First-principles data

## baddeleyite (ZrO2), (001) surface, 8.0 Å thin film
DFT-PBE results
E_surf: 1.13 J m⁻²
experiment: ZrO2 (monoclinic, P21/c): mean surface energy 1.9 J/m² (surface enthalpy, derived from calorimetric data)

## rock-salt HfN (space group Fm-3m), (001) surface, 11.3 Å film
DFT-PBEsol results
remark: doubtful: it includes the strain energy of another functional's geometry
E_surf: 1.77 J m⁻²